Simulation summary

rhombohedral ordered HgS0.2Se0.8 (R3m, rhombohedral) | WC (remark: doubtful: it includes the strain energy of another functional's geometry) | heat of formation -0.2 eV per atom
BaGa2Au3 (P-3m1) | PET-OMAD-S (machine-learned potential) | heat of formation -0.5 eV per atom